Relaxed structures from a DFT study of Sn on Se's site in MgZn7Se8 (F-43m)

They can include metastable forms and reference structures, such as a clean host or a free molecule. Learned potentials proposed many of the starting structures, and made any amorphous part.

A periodic cell (Mg8Se63SnZn56, charge +2, atomic moments summing to 1.2 μB), relaxed in r2SCAN:
128
Lattice="-11.4043 0 11.4043 0 11.4043 11.4043 -11.4043 11.4043 0" pbc="T T T"
Zn -2.823 2.811 0.049
Zn -8.581 8.565 0.037
Mg -5.681 5.696 0.06
Zn -2.823 0.041 2.817
Zn -11.368 8.592 2.821
Zn -5.706 2.862 2.868
Zn -8.539 5.699 2.872
Zn -2.838 5.695 2.88
Zn -5.701 8.558 2.879
Se -4.276 4.277 4.284
Se -7.123 7.127 4.286
Se -9.965 9.978 4.28
Se -12.825 12.838 4.278
Zn -14.046 8.822 5.509
Mg -5.679 0.041 5.699
Zn -8.539 2.865 5.703
Zn -2.842 2.871 5.701
Mg -11.353 5.708 5.713
Zn -5.694 5.708 5.713
Mg -0.011 5.692 5.698
Zn -2.852 8.548 5.711
Zn -8.533 8.558 5.708
Zn -11.363 11.447 5.678
Mg -5.705 11.39 5.705
Zn -8.59 14.22 5.678
Se -7.125 4.278 7.132
Se -4.275 7.131 7.136
Se -9.975 12.832 7.144
Se -9.927 7.163 7.169
Se -7.158 9.947 7.168
Se -12.782 10.024 7.157
Se -15.647 12.886 7.161
Se -12.862 15.651 7.166
Zn -14.252 11.467 8.537
Zn -8.617 17.102 8.535
Zn -8.586 0.041 8.563
Zn -11.374 2.827 8.591
Zn -5.7 2.873 8.558
Zn -8.531 5.705 8.561
Zn -2.853 5.708 8.55
Zn -11.354 8.552 8.556
Zn -5.7 8.553 8.556
Zn -0.017 8.562 8.562
Zn -8.545 11.398 8.556
Zn -2.846 11.39 8.563
Zn -5.702 14.208 8.553
Zn -11.415 14.265 8.556
Zn -14.047 5.496 8.85
Zn -17.459 8.92 8.925
Se -15.643 15.652 9.947
Se -9.968 4.278 9.982
Se -12.781 7.152 10.037
Se -7.157 7.164 9.952
Se -9.938 9.95 9.955
Se -15.636 9.993 10.003
Se -4.276 9.979 9.981
Se -18.525 12.828 9.975
Se -7.133 12.826 9.988
Se -12.859 12.865 9.957
Se -9.984 15.677 9.987
Se -12.832 18.533 9.978
Mg -5.704 5.699 11.392
Zn -8.545 8.553 11.403
Zn -2.845 8.563 11.388
Mg -22.796 11.402 11.402
Zn -17.118 11.443 11.444
Mg -11.4 11.404 11.409
Zn -5.699 11.4 11.403
Zn -19.957 14.248 11.408
Zn -14.256 14.268 11.395
Zn -8.555 14.256 11.413
Zn -11.417 17.11 11.396
Zn -11.361 5.679 11.455
Zn -14.248 8.536 11.479
Se -12.825 4.271 12.844
Se -9.976 7.144 12.839
Se -18.524 9.971 12.833
Se -7.133 9.984 12.832
Se -15.667 12.839 12.844
Se -4.288 12.83 12.84
Se -12.828 15.677 12.831
Se -9.981 18.517 12.841
Se -15.649 18.571 12.845
Se -15.643 7.157 12.898
Se -12.859 9.956 12.878
Se -21.346 12.859 12.86
Se -9.947 12.863 12.867
Se -7.166 15.645 12.874
Se -18.566 15.65 12.856
Se -12.86 21.35 12.858
Zn -8.591 5.681 14.221
Zn -5.7 8.552 14.21
Zn -19.956 11.409 14.248
Zn -17.146 14.225 14.224
Zn -14.264 17.114 14.194
Zn -11.413 8.555 14.271
Zn -14.258 11.398 14.275
Zn -8.555 11.412 14.258
Zn -22.799 14.25 14.254
Zn -11.4 14.255 14.256
Se -21.353 15.645 15.648
Se -9.945 15.643 15.65
Se -12.85 18.544 15.636
Se -18.576 18.555 15.641
Se -15.665 21.39 15.601
Se -12.86 7.163 15.658
Se -15.643 9.944 15.659
Se -9.983 9.986 15.685
Se -12.828 12.832 15.685
Se -18.563 12.853 15.653
Se -7.163 12.862 15.653
Se -15.66 15.67 15.669
Zn -17.371 16.909 16.91
Zn -8.612 8.536 17.104
Zn -11.418 11.399 17.115
Zn -14.266 14.202 17.114
Sn -15.366 18.225 18.239
Se -12.833 9.976 18.538
Se -9.987 12.844 18.523
Se -12.862 15.644 18.548
Se -18.582 21.366 18.528
Se -15.649 12.846 18.572
Se -18.576 15.636 18.559
Se -21.374 18.566 18.568
Se -21.337 21.344 21.345
Se -12.861 12.858 21.353
Se -15.673 15.593 21.406
Se -18.577 18.518 21.37

A periodic cell (Mg8Se63SnZn56, charge +4), relaxed in r2SCAN:
128
Lattice="-11.4043 0 11.4043 0 11.4043 11.4043 -11.4043 11.4043 0" pbc="T T T"
Zn -2.685 2.681 0.214
Mg -5.717 5.683 0.193
Zn -8.732 8.725 0.222
Zn -2.84 0.022 2.833
Zn -11.385 8.56 2.837
Zn -5.718 2.852 2.912
Zn -8.552 5.684 2.913
Zn -2.866 5.696 2.927
Zn -5.709 8.537 2.926
Zn -8.576 11.395 2.856
Zn -11.413 14.232 2.854
Se -4.289 4.267 4.305
Se -7.134 7.111 4.306
Se -9.98 9.966 4.289
Se -12.837 12.826 4.288
Zn -13.891 8.919 5.355
Zn -8.767 14.041 5.499
Mg -5.69 0.034 5.719
Zn -8.542 2.861 5.71
Mg -11.365 5.71 5.722
Zn -5.704 5.699 5.74
Mg -0.053 5.681 5.712
Zn -8.548 8.547 5.716
Zn -2.86 8.543 5.731
Mg -5.718 11.346 5.714
Zn -11.387 11.421 5.696
Zn -14.261 14.26 5.715
Se -7.134 4.268 7.143
Se -4.279 7.122 7.144
Se -9.925 7.144 7.177
Se -7.165 9.921 7.183
Se -12.81 9.996 7.175
Se -9.985 12.821 7.17
Se -15.662 12.881 7.176
Se -12.885 15.64 7.181
Zn -11.335 8.545 8.54
Zn -14.264 11.474 8.541
Zn -8.589 0.064 8.57
Zn -11.34 2.814 8.572
Zn -5.714 2.873 8.572
Zn -8.531 5.691 8.573
Zn -2.876 5.7 8.565
Zn -5.704 8.527 8.566
Zn -0.061 8.546 8.585
Zn -2.857 11.344 8.587
Zn -8.55 11.358 8.561
Zn -5.722 14.039 8.563
Zn -11.452 14.257 8.562
Zn -8.772 17.09 8.567
Zn -13.705 5.312 8.982
Zn -17.496 9.097 8.979
Se -9.976 4.27 9.996
Se -7.166 7.156 9.96
Se -9.953 9.944 9.961
Se -4.287 9.957 9.998
Se -18.535 12.828 9.996
Se -7.164 12.8 10.02
Se -12.862 12.851 9.964
Se -15.649 15.638 9.957
Se -10.008 15.64 10.02
Se -12.848 18.518 9.997
Se -12.785 7.18 10.053
Se -15.627 10.016 10.051
Mg -5.711 5.688 11.391
Zn -8.54 8.558 11.398
Mg -11.407 11.397 11.417
Zn -5.708 11.361 11.41
Zn -19.964 14.247 11.422
Zn -14.25 14.267 11.399
Zn -11.45 17.098 11.411
Zn -14.252 19.96 11.411
Mg -11.409 22.801 11.405
Zn -11.335 5.699 11.458
Zn -14.265 8.543 11.514
Zn -17.11 11.471 11.458
Zn -8.582 14.228 11.455
Se -9.982 7.167 12.844
Se -7.141 9.977 12.848
Se -15.643 12.824 12.845
Se -4.321 12.824 12.849
Se -15.656 18.556 12.847
Se -12.824 4.309 12.865
Se -15.647 7.158 12.926
Se -18.497 9.981 12.867
Se -12.857 9.95 12.885
Se -9.966 12.843 12.891
Se -21.359 12.851 12.87
Se -18.569 15.642 12.872
Se -7.198 15.607 12.91
Se -12.833 15.666 12.851
Se -9.983 18.483 12.852
Se -12.863 21.346 12.872
Zn -8.593 5.703 14.191
Zn -5.686 8.548 14.195
Zn -17.109 14.213 14.196
Zn -14.264 17.124 14.197
Zn -11.423 8.558 14.286
Zn -14.251 11.387 14.287
Zn -8.557 11.408 14.272
Zn -11.405 14.252 14.273
Se -18.539 12.836 15.641
Se -21.371 15.672 15.635
Se -12.845 18.526 15.635
Se -18.589 18.578 15.647
Se -15.683 21.368 15.627
Se -12.87 7.165 15.669
Se -15.64 9.934 15.667
Se -9.989 9.981 15.693
Se -12.83 12.822 15.696
Se -7.172 12.848 15.669
Se -15.641 15.623 15.651
Se -9.958 15.632 15.669
Zn -17.518 16.701 16.566
Zn -8.642 8.542 17.12
Zn -11.419 11.394 17.122
Zn -14.272 14.172 17.125
Se -12.834 9.973 18.55
Se -9.982 12.825 18.521
Se -12.832 15.588 18.536
Se -18.622 21.378 18.532
Se -15.644 12.801 18.573
Se -18.523 15.688 18.584
Se -21.41 18.568 18.569
Sn -16.689 17.532 19.506
Se -12.876 12.867 21.341
Se -15.718 15.685 21.322
Se -18.531 18.494 21.332
Se -21.345 21.335 21.338

A periodic cell (Mg8Se63SnZn56, charge -1, atomic moments summing to 0.6 μB), relaxed in r2SCAN with forces of up to 0.12 eV/Å left:
128
Lattice="-11.4043 0 11.4043 0 11.4043 11.4043 -11.4043 11.4043 0" pbc="T T T"
Zn -2.836 2.818 0.015
Zn -2.837 0.02 2.825
Zn -2.859 5.69 2.833
Zn -5.709 8.539 2.832
Se -4.282 4.266 4.266
Se -7.136 7.119 4.266
Se -9.971 9.975 4.265
Se -12.82 12.834 4.267
Zn -2.855 2.845 5.692
Zn -5.713 5.692 5.69
Mg -0.003 5.687 5.691
Zn -2.864 8.538 5.688
Zn -8.556 8.551 5.7
Zn -11.375 11.429 5.689
Mg -5.703 11.402 5.699
Zn -8.578 14.224 5.685
Zn -14.272 8.732 5.77
Se -7.134 4.265 7.121
Se -4.287 7.116 7.12
Se -9.982 12.828 7.137
Se -9.944 7.155 7.158
Se -7.16 9.94 7.158
Se -12.749 10.055 7.163
Se -15.648 12.859 7.157
Se -12.872 15.644 7.155
Zn -5.705 2.848 8.547
Zn -2.86 5.699 8.547
Zn -0.012 8.544 8.542
Zn -17.15 8.704 8.517
Zn -8.564 17.094 8.537
Zn -14.203 5.648 8.557
Zn -8.555 5.697 8.552
Zn -11.395 8.541 8.575
Zn -5.706 8.547 8.552
Zn -14.236 11.425 8.563
Zn -8.554 11.402 8.554
Zn -2.853 11.401 8.552
Zn -11.408 14.262 8.554
Zn -5.699 14.253 8.556
Se -7.157 7.151 9.947
Se -15.658 15.65 9.942
Se -9.964 4.256 9.978
Se -12.771 7.103 10.017
Se -9.931 9.945 9.956
Se -15.665 10.015 9.998
Se -4.281 9.968 9.976
Se -18.534 12.821 9.97
Se -7.133 12.815 9.984
Se -12.861 12.889 9.966
Se -9.996 15.687 9.988
Se -12.847 18.53 9.975
Zn -11.373 5.7 11.416
Zn -14.24 8.528 11.373
Zn -8.545 8.55 11.41
Zn -2.865 8.553 11.414
Zn -17.099 11.414 11.406
Mg -11.407 11.4 11.404
Zn -5.71 11.394 11.409
Zn -19.944 14.253 11.401
Zn -14.265 14.276 11.418
Zn -8.563 14.251 11.398
Mg -17.107 17.105 11.416
Zn -11.428 17.109 11.411
Zn -8.551 19.933 11.386
Mg -11.39 22.783 11.41
Se -12.819 4.265 12.828
Se -15.651 7.149 12.842
Se -9.975 7.127 12.827
Se -18.534 9.965 12.812
Se -7.126 9.967 12.836
Se -15.68 12.825 12.823
Se -4.282 12.821 12.828
Se -7.158 15.656 12.838
Se -9.985 18.527 12.827
Se -12.873 9.935 12.851
Se -21.344 12.857 12.855
Se -9.955 12.863 12.864
Se -18.564 15.635 12.858
Se -12.849 15.697 12.851
Se -15.654 18.563 12.87
Se -12.858 21.338 12.86
Zn -11.396 2.853 14.247
Zn -8.569 5.699 14.229
Zn -11.422 8.537 14.237
Zn -19.95 11.398 14.24
Zn -14.267 11.389 14.241
Zn -8.564 11.392 14.248
Zn -5.716 14.25 14.237
Zn -8.564 17.089 14.243
Zn -17.097 14.246 14.251
Zn -11.421 14.254 14.257
Zn -14.28 17.118 14.305
Zn -17.114 19.94 14.284
Zn -11.415 19.94 14.269
Se -12.873 7.143 15.64
Se -15.66 9.931 15.638
Se -18.569 12.846 15.635
Se -7.173 12.865 15.634
Se -21.352 15.638 15.636
Se -9.964 15.656 15.648
Se -18.589 18.51 15.638
Se -15.651 21.407 15.591
Se -10.004 9.965 15.66
Se -12.848 12.813 15.666
Se -15.709 15.647 15.666
Se -12.896 18.609 15.678
Zn -8.576 8.527 17.073
Zn -11.426 11.386 17.085
Mg -5.704 11.403 17.089
Zn -14.268 14.264 17.1
Zn -8.569 14.25 17.092
Mg -11.447 17.112 17.118
Zn -17.203 17.088 17.159
Se -12.846 9.96 18.522
Se -9.984 12.807 18.507
Se -18.61 15.596 18.545
Sn -15.661 18.477 18.527
Se -18.645 21.403 18.517
Se -15.649 12.848 18.563
Se -12.805 15.561 18.57
Se -21.369 18.554 18.555
Zn -8.583 11.418 19.955
Zn -11.377 14.21 19.962
Se -18.559 18.576 21.308
Se -21.354 21.331 21.341
Se -12.846 12.827 21.359
Se -15.618 15.574 21.379
Mg -17.086 17.094 22.748

A periodic cell (Mg8Se63SnZn56, charge +1, atomic moments summing to 1.8 μB), relaxed in r2SCAN:
128
Lattice="-11.4043 0 11.4043 0 11.4043 11.4043 -11.4043 11.4043 0" pbc="T T T"
Zn -2.832 2.828 0.022
Mg -5.698 5.703 0.014
Zn -8.578 8.574 0.022
Mg -11.404 11.403 0.001
Zn -2.834 0.027 2.824
Zn -11.381 8.574 2.826
Zn -5.705 2.857 2.853
Zn -8.548 5.701 2.853
Zn -2.85 5.702 2.858
Zn -5.705 8.556 2.858
Se -4.277 4.275 4.275
Se -7.128 7.126 4.275
Se -9.973 9.977 4.274
Se -12.83 12.835 4.274
Zn -14.095 8.713 5.548
Mg -5.699 0.015 5.703
Zn -8.548 2.856 5.698
Zn -2.851 2.861 5.699
Mg -11.384 5.703 5.704
Zn -5.702 5.704 5.702
Mg -0.007 5.696 5.698
Zn -8.545 8.556 5.7
Zn -2.854 8.55 5.7
Zn -11.38 11.431 5.682
Mg -5.705 11.394 5.698
Zn -8.575 14.234 5.681
Se -7.129 4.275 7.127
Se -4.277 7.126 7.126
Se -12.8 10.008 7.145
Se -9.977 12.831 7.132
Se -9.937 7.158 7.158
Se -7.16 9.944 7.16
Se -15.652 12.872 7.157
Se -12.865 15.648 7.16
Zn -2.855 5.704 8.549
Zn -5.703 8.551 8.55
Zn -8.549 11.4 8.55
Zn -5.701 14.222 8.547
Zn -8.589 17.11 8.547
Zn -8.58 0.027 8.57
Zn -11.381 2.827 8.572
Zn -5.705 2.86 8.554
Zn -8.545 5.701 8.555
Zn -11.371 8.55 8.552
Zn -0.011 8.557 8.554
Zn -14.26 11.441 8.552
Zn -2.848 11.395 8.556
Zn -11.411 14.261 8.55
Zn -14.09 5.542 8.712
Zn -17.264 8.713 8.708
Se -7.159 7.158 9.945
Se -9.94 9.947 9.948
Se -12.859 12.866 9.95
Se -15.648 15.648 9.943
Se -9.973 4.272 9.978
Se -12.802 7.141 10.006
Se -15.667 10.006 10.007
Se -4.277 9.975 9.975
Se -18.536 12.835 9.979
Se -7.131 12.824 9.98
Se -9.984 15.676 9.979
Se -12.833 18.531 9.975
Zn -8.557 2.85 11.408
Zn -11.38 5.683 11.429
Mg -5.706 5.696 11.397
Zn -8.549 8.55 11.4
Zn -14.26 8.55 11.435
Zn -2.849 8.557 11.393
Zn -17.128 11.43 11.429
Mg -11.402 11.403 11.405
Zn -5.7 11.4 11.399
Zn -14.258 14.261 11.398
Zn -8.554 14.257 11.405
Zn -11.411 17.109 11.396
Se -12.83 4.272 12.836
Se -9.978 7.13 12.83
Se -18.536 9.978 12.836
Se -7.132 9.979 12.825
Se -15.677 12.83 12.831
Se -4.282 12.831 12.828
Se -12.829 15.676 12.825
Se -9.978 18.526 12.829
Se -15.649 18.564 12.848
Se -15.651 7.157 12.87
Se -12.861 9.947 12.865
Se -21.352 12.861 12.861
Se -9.945 12.863 12.861
Se -18.568 15.645 12.859
Se -7.161 15.647 12.861
Se -12.864 21.349 12.857
Zn -8.578 5.685 14.231
Zn -5.702 8.549 14.221
Zn -17.128 14.233 14.233
Zn -14.261 17.109 14.219
Zn -11.402 2.849 14.252
Zn -11.41 8.55 14.257
Zn -19.962 11.41 14.253
Zn -14.258 11.399 14.257
Zn -8.554 11.409 14.253
Zn -11.402 14.256 14.253
Se -12.863 7.158 15.649
Se -15.648 9.943 15.647
Se -18.566 12.856 15.648
Se -7.16 12.862 15.646
Se -21.354 15.644 15.645
Se -9.944 15.646 15.644
Se -12.835 18.549 15.615
Se -15.66 21.374 15.613
Se -9.983 9.979 15.674
Se -12.828 12.823 15.675
Se -15.665 15.652 15.653
Se -18.56 18.545 15.653
Zn -17.259 16.954 16.953
Zn -8.589 8.55 17.105
Zn -11.411 11.399 17.107
Zn -14.261 14.22 17.106
Se -12.834 9.974 18.531
Se -9.979 12.83 18.524
Se -12.837 15.612 18.547
Se -18.56 15.652 18.548
Sn -15.676 18.544 18.534
Se -18.601 21.376 18.549
Se -15.648 12.848 18.564
Se -21.364 18.565 18.563
Se -12.862 12.856 21.35
Se -21.355 21.349 21.348
Se -15.661 15.614 21.372
Se -18.598 18.549 21.375

A periodic cell (Mg8Se63SnZn56, charge +3, atomic moments summing to 0.6 μB), relaxed in r2SCAN:
128
Lattice="-11.4043 0 11.4043 0 11.4043 11.4043 -11.4043 11.4043 0" pbc="T T T"
Zn -2.853 2.764 0.119
Mg -5.715 5.704 0.065
Zn -11.264 8.638 2.711
Zn -5.705 2.843 2.873
Zn -8.526 5.692 2.851
Zn -2.85 5.691 2.881
Zn -5.71 8.555 2.865
Zn -14.235 11.377 2.869
Zn -11.408 14.224 2.853
Se -4.276 4.262 4.282
Se -7.123 7.118 4.275
Se -9.949 9.988 4.264
Se -12.833 12.807 4.282
Zn -13.992 8.63 5.469
Mg -11.29 5.735 5.647
Zn -8.509 2.851 5.693
Zn -5.692 5.7 5.703
Mg -0.025 5.683 5.699
Zn -2.856 8.535 5.706
Zn -8.523 8.563 5.685
Mg -17.069 11.404 5.691
Zn -11.413 11.379 5.679
Mg -5.702 11.367 5.701
Zn -8.664 14.162 5.696
Zn -14.251 14.254 5.698
Se -7.117 4.267 7.129
Se -4.277 7.12 7.13
Se -12.832 9.93 7.131
Se -9.909 7.16 7.157
Se -7.159 9.939 7.167
Se -10.024 12.767 7.151
Se -15.645 12.86 7.155
Se -12.869 15.632 7.163
Zn -8.51 5.71 8.546
Zn -2.85 5.7 8.542
Zn -11.347 8.547 8.525
Zn -5.699 8.546 8.548
Zn -14.253 11.425 8.519
Zn -11.427 14.242 8.55
Zn -17.104 14.25 8.55
Zn -8.596 0.049 8.56
Zn -0.012 8.563 8.568
Zn -8.561 11.369 8.558
Zn -2.846 11.363 8.555
Zn -5.725 14.153 8.557
Zn -8.639 17.113 8.563
Zn -11.29 2.765 8.687
Zn -17.458 8.936 8.903
Zn -13.947 5.314 9.144
Se -12.867 12.832 9.937
Se -15.643 15.635 9.929
Se -9.973 4.317 9.993
Se -12.804 7.168 10.032
Se -7.155 7.163 9.951
Se -9.957 9.926 9.958
Se -15.652 10.006 10.011
Se -4.279 9.974 9.975
Se -18.537 12.834 9.982
Se -7.146 12.79 9.995
Se -9.985 15.648 9.979
Se -12.828 18.525 9.972
Mg -5.688 5.694 11.372
Zn -8.547 8.547 11.401
Zn -19.947 8.559 11.397
Zn -2.826 8.574 11.373
Zn -17.118 11.444 11.441
Mg -11.404 11.398 11.406
Zn -5.706 11.373 11.412
Zn -19.962 14.246 11.405
Zn -8.555 14.241 11.412
Zn -14.25 14.253 11.36
Zn -11.395 17.107 11.371
Zn -11.382 5.702 11.483
Zn -14.291 8.549 11.481
Se -12.834 4.259 12.85
Se -18.52 9.975 12.821
Se -7.135 9.957 12.844
Se -12.806 15.648 12.793
Se -9.925 18.503 12.781
Se -15.64 18.575 12.82
Se -12.852 21.367 12.839
Se -15.652 7.146 12.894
Se -9.991 7.159 12.852
Se -12.871 9.955 12.867
Se -9.939 12.842 12.862
Se -4.298 12.767 12.881
Se -21.345 12.86 12.853
Se -15.659 12.853 12.853
Se -7.162 15.617 12.871
Se -18.583 15.684 12.859
Zn -17.246 14.152 14.139
Zn -14.159 17.177 14.1
Zn -8.622 5.701 14.242
Zn -5.676 8.548 14.207
Zn -19.949 11.404 14.23
Zn -11.376 14.253 14.233
Zn -11.431 8.574 14.28
Zn -14.261 11.383 14.275
Zn -8.549 11.402 14.261
Se -12.685 18.555 15.484
Se -9.915 15.614 15.632
Se -12.865 7.157 15.651
Se -15.644 9.932 15.651
Se -9.984 9.984 15.689
Se -12.822 12.837 15.669
Se -7.15 12.835 15.655
Se -18.569 12.856 15.671
Se -21.365 15.628 15.651
Se -15.611 15.819 15.735
Se -18.573 18.564 15.664
Se -15.637 21.288 15.661
Zn -17.65 16.727 16.83
Zn -8.626 8.546 17.133
Zn -11.425 11.386 17.108
Zn -14.279 14.143 17.09
Sn -15.057 17.605 17.884
Se -12.831 9.967 18.531
Se -10.006 12.861 18.508
Se -12.961 15.78 18.507
Se -18.606 21.389 18.529
Se -15.648 12.837 18.569
Se -18.649 15.56 18.602
Se -21.384 18.556 18.569
Se -12.893 12.88 21.341
Se -18.556 18.518 21.337
Se -21.336 21.35 21.341
Se -15.728 15.522 21.46
Mg -11.396 11.414 22.785

A periodic cell (Mg8Se63SnZn56, charge +2, atomic moments summing to 1.2 μB), relaxed in r2SCAN:
128
Lattice="-11.4043 0 11.4043 0 11.4043 11.4043 -11.4043 11.4043 0" pbc="T T T"
Zn -2.841 2.817 0.039
Mg -5.703 5.709 0.063
Zn -8.599 8.577 0.055
Zn -2.815 0.033 2.822
Zn -11.368 8.581 2.821
Zn -5.701 2.856 2.874
Zn -8.539 5.691 2.871
Zn -2.845 5.699 2.881
Zn -5.708 8.559 2.881
Zn -8.559 11.411 2.852
Se -4.274 4.273 4.287
Se -7.123 7.12 4.287
Se -9.968 9.976 4.28
Se -12.829 12.837 4.282
Zn -13.997 8.752 5.514
Mg -5.69 0.037 5.714
Zn -8.536 2.856 5.708
Zn -2.845 2.867 5.709
Mg -11.353 5.716 5.701
Zn -5.694 5.703 5.715
Zn -2.854 8.544 5.712
Zn -8.533 8.556 5.704
Zn -11.364 11.44 5.68
Mg -5.711 11.383 5.697
Zn -8.591 14.214 5.68
Mg -11.415 17.095 5.705
Se -7.123 4.272 7.135
Se -4.272 7.122 7.137
Se -9.975 12.824 7.147
Se -9.919 7.155 7.166
Se -7.156 9.939 7.169
Se -12.785 10.017 7.158
Se -15.644 12.877 7.169
Se -12.86 15.645 7.17
Zn -11.343 8.552 8.539
Zn -5.711 14.185 8.534
Zn -8.574 0.023 8.59
Zn -11.366 2.814 8.567
Zn -5.699 2.868 8.562
Zn -8.53 5.698 8.563
Zn -5.697 8.545 8.554
Zn -0.015 8.551 8.562
Zn -8.543 11.388 8.559
Zn -2.843 11.38 8.564
Zn -14.255 11.454 8.556
Zn -11.411 14.259 8.558
Zn -14.255 17.105 8.556
Zn -8.604 17.102 8.556
Zn -13.874 5.331 8.941
Zn -17.3 8.743 8.862
Se -9.98 4.276 9.976
Se -12.811 7.166 10.004
Se -7.154 7.157 9.951
Se -9.938 9.94 9.959
Se -15.652 10.023 10.043
Se -4.273 9.968 9.98
Se -18.529 12.833 9.983
Se -7.128 12.816 9.991
Se -12.855 12.863 9.959
Se -15.641 15.644 9.951
Se -9.981 15.667 9.991
Se -12.828 18.525 9.983
Mg -11.404 0.004 11.403
Zn -8.563 2.848 11.408
Zn -11.369 5.685 11.444
Mg -5.701 5.693 11.394
Zn -8.541 8.543 11.402
Zn -2.844 8.553 11.392
Mg -11.399 11.4 11.412
Zn -5.697 11.385 11.401
Zn -8.552 14.248 11.417
Zn -14.255 14.259 11.403
Zn -11.412 17.103 11.403
Zn -14.273 8.556 11.481
Zn -17.134 11.446 11.459
Se -12.836 4.276 12.833
Se -9.971 7.131 12.841
Se -18.536 9.975 12.847
Se -7.13 9.973 12.834
Se -15.663 12.827 12.844
Se -4.288 12.82 12.841
Se -12.823 15.668 12.834
Se -9.98 18.512 12.846
Se -15.644 18.558 12.848
Se -15.649 7.157 12.899
Se -12.848 9.94 12.88
Se -21.354 12.861 12.861
Se -9.943 12.855 12.87
Se -18.563 15.641 12.856
Se -7.161 15.632 12.879
Se -12.862 21.346 12.858
Zn -11.403 2.848 14.249
Zn -8.587 5.661 14.222
Zn -5.697 8.541 14.203
Zn -17.132 14.217 14.224
Zn -14.258 17.105 14.211
Zn -11.405 8.542 14.276
Zn -14.249 11.389 14.272
Zn -8.551 11.403 14.26
Zn -11.396 14.248 14.261
Se -15.659 15.633 15.646
Se -12.82 18.538 15.609
Se -15.664 21.356 15.633
Se -12.86 7.157 15.661
Se -15.64 9.939 15.657
Se -9.972 9.972 15.686
Se -12.819 12.816 15.689
Se -18.566 12.854 15.651
Se -7.16 12.854 15.655
Se -21.358 15.642 15.652
Se -9.939 15.633 15.655
Se -18.549 18.543 15.665
Zn -17.309 16.848 16.911
Zn -8.604 8.535 17.115
Zn -11.408 11.382 17.117
Zn -14.279 14.186 17.105
Sn -15.98 18.83 18.26
Se -12.83 9.966 18.54
Se -9.964 12.813 18.526
Se -12.849 15.625 18.526
Se -15.648 12.827 18.57
Se -18.575 15.631 18.559
Se -21.366 18.556 18.573
Se -18.556 21.33 18.555
Se -12.868 12.868 21.348
Se -15.694 15.626 21.367
Se -18.619 18.529 21.417
Se -21.351 21.343 21.351

A periodic cell (Mg8Se63SnZn56, charge +2, atomic moments summing to 1.2 μB), relaxed in r2SCAN:
128
Lattice="-11.4043 0 11.4043 0 11.4043 11.4043 -11.4043 11.4043 0" pbc="T T T"
Mg 0.002 0.001 0.001
Zn -2.83 2.811 0.033
Mg -5.702 5.697 0.031
Zn -8.598 8.578 0.036
Zn -2.831 0.038 2.806
Zn -11.371 8.58 2.809
Zn -8.55 5.695 2.854
Zn -2.856 5.701 2.865
Zn -5.706 8.55 2.864
Se -4.283 4.271 4.27
Se -7.133 7.122 4.271
Se -9.971 9.975 4.27
Se -12.835 12.836 4.27
Zn -14.053 8.754 5.438
Mg -5.702 0.03 5.697
Zn -8.551 2.855 5.693
Zn -2.855 2.868 5.697
Mg -11.37 5.7 5.699
Zn -5.705 5.702 5.7
Mg -0.019 5.692 5.694
Zn -2.859 8.546 5.702
Zn -8.54 8.553 5.697
Zn -11.372 11.44 5.657
Mg -5.709 11.383 5.695
Zn -8.588 14.222 5.687
Se -7.134 4.271 7.122
Se -4.282 7.123 7.123
Se -12.819 9.99 7.144
Se -9.987 12.821 7.136
Se -9.936 7.155 7.153
Se -7.164 9.94 7.158
Se -15.657 12.875 7.151
Se -12.87 15.645 7.159
Zn -5.708 2.868 8.549
Zn -8.54 5.701 8.55
Zn -2.861 5.703 8.544
Zn -11.349 8.544 8.545
Zn -5.704 8.546 8.546
Zn -8.549 11.388 8.547
Zn -14.268 11.466 8.541
Zn -11.426 14.26 8.548
Zn -8.601 0.04 8.572
Zn -11.374 2.813 8.574
Zn -0.025 8.562 8.561
Zn -2.845 11.385 8.561
Zn -5.688 14.187 8.555
Zn -8.628 17.121 8.554
Zn -17.393 8.751 8.75
Zn -14.048 5.437 8.755
Se -7.163 7.157 9.941
Se -9.947 9.944 9.945
Se -12.866 12.857 9.947
Se -15.65 15.644 9.939
Se -9.973 4.271 9.972
Se -12.815 7.143 9.99
Se -15.666 9.978 9.975
Se -4.281 9.972 9.973
Se -18.537 12.834 9.972
Se -7.139 12.819 9.976
Se -9.992 15.668 9.976
Se -12.838 18.527 9.973
Zn -11.373 5.659 11.437
Mg -5.709 5.694 11.385
Zn -8.55 8.545 11.39
Zn -2.847 8.561 11.383
Zn -17.15 11.434 11.432
Mg -11.405 11.402 11.404
Zn -5.706 11.39 11.392
Zn -19.961 14.255 11.41
Zn -14.263 14.261 11.388
Zn -8.56 14.252 11.404
Zn -11.423 17.103 11.391
Zn -14.265 8.543 11.454
Se -12.836 4.27 12.836
Se -9.99 7.133 12.819
Se -18.537 9.973 12.835
Se -7.14 9.973 12.823
Se -15.677 12.819 12.819
Se -4.293 12.826 12.824
Se -12.839 15.671 12.824
Se -9.985 18.516 12.828
Se -15.653 18.566 12.835
Se -15.655 7.154 12.871
Se -12.868 9.943 12.857
Se -21.35 12.863 12.861
Se -9.951 12.861 12.859
Se -18.564 15.649 12.866
Se -7.169 15.639 12.859
Se -12.865 21.35 12.855
Zn -8.593 5.691 14.216
Zn -5.691 8.554 14.194
Zn -8.56 11.406 14.25
Zn -17.124 14.222 14.22
Zn -11.408 14.252 14.249
Zn -14.262 17.125 14.189
Zn -11.425 8.544 14.255
Zn -19.96 11.417 14.251
Zn -14.265 11.386 14.256
Zn -22.801 14.255 14.251
Zn -5.711 14.259 14.258
Se -12.869 7.156 15.646
Se -15.651 9.938 15.645
Se -7.168 12.858 15.64
Se -21.345 15.649 15.649
Se -9.949 15.639 15.638
Se -12.823 18.537 15.596
Se -15.672 21.389 15.595
Se -9.993 9.974 15.665
Se -12.839 12.82 15.668
Se -18.562 12.866 15.652
Se -15.649 15.666 15.667
Se -18.557 18.569 15.66
Zn -17.482 16.745 16.741
Zn -8.626 8.556 17.116
Zn -11.422 11.391 17.101
Zn -14.26 14.19 17.119
Se -12.838 9.971 18.529
Se -9.988 12.827 18.513
Se -12.825 15.597 18.534
Se -18.625 21.393 18.533
Se -15.65 12.834 18.565
Se -18.55 15.662 18.573
Se -21.382 18.564 18.563
Sn -15.38 18.845 18.842
Se -21.357 21.349 21.349
Se -12.863 12.856 21.351
Se -15.673 15.597 21.385
Se -18.623 18.532 21.394
